the reaction SiH3SiH2* → SiH3* + SiH2* on Ru/Si-terminated CsCl-type RuSi(110) precovered with 8.2 Si per nm² (0.97 nm² cell) was studied in harmonic transition-state theory on r2SCAN+rVV10//rev-vdW-DF2 (remark: the same calculation in rev-vdW-DF2 missed its lab check on clean surfaces' barriers; the surface itself rearranges; an adsorbed state may be short-lived), where its lg(k_fwd/s⁻¹) at 200 °C equals 8.5, its lg(k_fwd/s⁻¹) at 300 °C equals 9.0 and its lg(k_fwd/s⁻¹) at 400 °C equals 9.2.
the protolytic ligand substitution of InCl₃(g) with (CH₃)₃CNH₂(g) that produces In((CH₃)₃CNH)Cl₂(g) and releases HCl(g) was studied in collision-limit rate theory on PBE0-D3(BJ)//ωB97X-D3(BJ) (remark: the same calculation in ωB97M-V missed its lab check on rates; no saddle was found, and the real rate may be far lower; the pair may be trapped as a complex), where its log10 k_∞ at 100 °C (upper limit, k_∞ in cm³ molecule⁻¹ s⁻¹) equals -21.9, its log10 k_∞ at 200 °C (upper limit, k_∞ in cm³ molecule⁻¹ s⁻¹) equals -19.4, its log10 k_∞ at 300 °C (upper limit, k_∞ in cm³ molecule⁻¹ s⁻¹) equals -17.8 and its log10 k_∞ at 400 °C (upper limit, k_∞ in cm³ molecule⁻¹ s⁻¹) equals -16.7.
CH₃CH₂I* → CH₂CH₂I* + H* on Ru(0001) precovered with 1.3 dmpd nm⁻² (1.59 nm² cell, dmpd: 2,4-dimethylpentadienyl) was studied in rev-vdW-DF2 (remark: this method missed its lab check on clean surfaces' barriers; any barrier to entering the layer is left out; the saddle is mainly another motion than the bond's breaking; a reactant or product has no intact minimum; further bonds break past the saddle), where its transition-state level on the energy profile, with the gas-phase reactant as zero equals -1.12 eV.
Cleavage fracture on (001) planes in silica (space group P4₂/mnm, #136) (rutile phase, mixed Si/O termination on both faces, cut through a 1.33 Å interlayer gap) was studied in r2SCAN meta-GGA (remark: on a k-mesh that may miss the band edges), where its calculated E_g (rigid opening δ = 0.15 Å) equals 6.18 eV, its calculated E_g (rigid opening δ = 0.3 Å) equals 5.61 eV, its calculated E_g (rigid opening δ = 0.45 Å) equals 4.89 eV, its calculated E_g (rigid opening δ = 0.6 Å) equals 4.16 eV, its calculated E_g (rigid opening δ = 0.8 Å) equals 3.29 eV and its calculated E_g (rigid opening δ = 1.05 Å) equals 2.42 eV.